Calculated properties

Compound, Case, Functional, Remark, Result
reaction Cu(hfac)* + H* → Cu* + Hhfac* on Al/Cu-terminated θ-CuAl2(101), "Hhfac: hexafluoroacetylacetone (enol), hfac: hexafluoroacetylacetonate", harmonic transition-state theory on RPBE//rev-vdW-DF2, "the saddle is only one stage's, and another may be higher; a lower path, on which other bonds change too, may exist; the barrier may be far too high, as the path may not begin at the reactant's lowest pose; DFT didn't follow the whole path", log10 of the forward rate constant in site⁻¹ s⁻¹ at 200 °C and unit coverages -9.2; log10 of the forward rate constant in site⁻¹ s⁻¹ at 300 °C and unit coverages -5.3; log10 of the forward rate constant in site⁻¹ s⁻¹ at 400 °C and unit coverages -2.5; log10 of the reverse reaction rate per site in s⁻¹ at unit coverages and 300 °C -1.8
the gas-phase insertion BBr3 + SiF2 → BBr2SiBrF2, -, ωB97M-V//ωB97X-D3(BJ), -, ΔH of reaction at 298 K -134.8 kJ mol⁻¹; ΔG of reaction at 100 °C and 1 bar -76.8 kJ mol⁻¹; ΔG of reaction at 200 °C and 1 bar -60.3 kJ mol⁻¹; ΔG of reaction at 300 °C and 1 bar -43.9 kJ mol⁻¹; ΔG of reaction at 400 °C and 1 bar -27.5 kJ mol⁻¹
α-Al2O3, "complex formed by C substituting for O and Si substituting for Al, charge +1, C1 symmetry, atom: the defect's C, with 1 Si and 3 Al as neighbours", r2SCAN, -, largest eigenvalue of the on-site force-constant matrix (all other atoms held fixed) 31.6 eV/Å²; on-site force constant along the intermediate principal axis (all other atoms fixed) 15.3 eV/Å²; minimum principal value of the onsite force-constant tensor Φ_ii (all other atoms clamped) 8.80 eV/Å²
short-circuited Co/wz-Al0.75Y0.25N/Co heterostructure with all layers (0001)-oriented, "8 cation monolayers, zigzag-chain minority-cation order, hcp Co epitaxially strained to the film, abrupt interfaces, single-domain state", r2SCAN+rVV10, this method missed its lab check; includes any change in the interface's bonding, change in electron Schottky barrier height on polarization reversal (P away from minus toward the electrode) -0.30 eV; effective screening length of the metal–ferroelectric interface -0.011 angstrom
Si2N2O (amorphous), "reaction Si-N + HCl → Si-Cl + H-N of one molecule with one Si-N bond, at one 1.76 Å bond picked as typical, with the attacked Si bonded to 1 O and 3 N, and the leaving N to 3 Si at angles of 134° and 139° to the bond, before the molecule comes", r2SCAN+rVV10, a learned potential made the glass, net Bader charge of the silicon atom under attack 3.11 e; q_Bader(leaving N) -2.26 e
interstitial H near the Ge(111)/GeO2 interface, "site in a-GeO2 at 2.2 Å from interface no. 1, coordinated by 1 O in the +1 state and by 1 O in the -1 state", HISS, "one site in one model; the H stays a proton, with its electrons on the stack's own atoms; the same calculation in HSE06 missed its lab check", "ε(+1/-1) − E_VBM, Ge 0.93 eV"
In-Ga-O in the amorphous phase (In:Ga at. ratio 3:1), "O atom (neighbours Ga at 1.92 Å (which has 4 O), Ga at 2.00 Å (5 O), In at 2.32 Å (6 O), In at 2.34 Å (6 O); 2.5 Å from the defect) at an O vacancy (charge +2; the missing O was bonded to 3 In and 1 Ga; nearest metals In at 2.0 Å, In at 2.0 Å, Ga at 2.2 Å, In at 2.6 Å and Ga at 3.7 Å)", r2SCAN with half a core hole, such values missed their lab check; a learned potential made the glass, "O K-edge XANES onset shift (same atom, with defect minus without) -0.02 eV; O K-edge XAS spectral centroid relative to that of the same atom in the absence of the defect 0.02 eV"
oxygen vacancy close to the interface between SiO2 and the polar faces of 4H-SiC (model 3), "interface 2, 4H-SiC C face (C face = (000-1)) against amorphous SiO2, 5.2 Å into the SiO2, site bonded to 2 Si, E_F = E_V(4H-SiC), O2 gas-phase molecules", r2SCAN, one site in one model; not converged with the cell's size; not checked against measurements, E^f (q = +2) 5.66 eV
wurtzite GaN, "complex formed by Fe substituting for Ga and an interstitial Be atom, charge +2, Cs symmetry, local vibrational mode: the 5th highest of 5, in a phonon gap", r2SCAN, -, "mode kinetic energy fraction on N at 1.68 Å from the defect Be atom (higher value of 2 such neighbors) 0.36; fraction of the mode's kinetic energy on an N atom 1.68 Å from the defect's Be (smaller fraction of 2 such atoms) 0.23; fraction of the mode's kinetic energy localized on the defect's Be atom 0.15; mode kinetic energy fraction on N at 1.66 Å from the defect's Be 0.07; squared amplitude of the normalised mass-weighted eigenvector on a Ga atom 2.27 Å from the defect Be, larger of 2 such values 0.06; squared amplitude of the normalised mass-weighted eigenvector on a Ga atom 2.27 Å from the defect Be, smaller of 2 such values 0.04"
thermal ALD cycle CoH(PF3)4 → purge → SiH2Cl2 → purge for CoSi2 on the Co/Si-terminated (110) surface of CoSi2, "doses: 10 Pa for 2 s then 100 Pa for 10 s, with 5 s purges", a mean-field microkinetic model on optB88-vdW//rev-vdW-DF2 (worse than guessing on published processes), "this model missed its lab check; growth from the precursor alone may be false; some by-products' volatility is assumed; saturation is unsure, as dense layers rebuild the surface; no growth of CoSi2; that may be false, as this functional puts deposition too far uphill; not yet steady", net per-cycle Co growth at 300 °C 0.011 atoms/nm²; net per-cycle Si growth at 300 °C 0.022 atoms/nm²; net per-cycle Co growth at 400 °C 0.057 atoms/nm²; net per-cycle Si growth at 400 °C 0.11 atoms/nm²
amorphous 3:2:1 indium-gallium-zinc oxide, "O atom (bonded to 2 In and 1 Ga at 1.91 to 2.17 Å), undefected host, quenched structure no. 5", LAK on r2SCAN geometries, such values missed their lab check; a learned potential made the glass, C_Q (e²qQ/h) of ¹⁷O 2.00 MHz
amorphous 1:4:1 indium-gallium-zinc oxide, "Ga atom (bonded to 5 O; 3.85 Å from the defect) at an O vacancy holding one H (charge +1; as H on metal; the missing O was bonded to 1 In, 1 Ga and 2 Zn; nearest metals Zn at 1.9 Å, Zn at 1.9 Å, In at 2.2 Å, Ga at 2.5 Å and Ga at 3.6 Å)", LAK on r2SCAN geometries, "such values missed their lab check; a learned potential made the glass; the sign means little, as η is near 1", ⁷¹Ga C_Q -8.8 MHz